| formula | system | theory | remark | result |
|---|---|---|---|---|
| the reaction CH2C* → CH2* + C* on N-terminated ε-TaN(10-11) | - | rev-vdW-DF2 | - | breaking C–C bond length in the transition state 2.63 angstrom; magnitude of the imaginary frequency at the transition state in the rigid-slab approximation 259 cm-1; Bader charge on the adsorbate in the transition state (net) -1.71 e; ZPE correction to the forward barrier -0.10 eV |
| Ti(OiPr)4 adsorbed on amorphous InGaZnO4 with 6.9 OH per nm² | molecularly adsorbed at 0.43 per nm² | ωB97M-V//r2SCAN+rVV10 | not checked against measurements; partly dissociated, with a bond stretched by over 18%; one small patch, and a learned potential made the glass; the surface is metastable, as it has a lower form; a bond of the surface opens | Ead (negative values indicate attraction to the surface) -2.71 eV |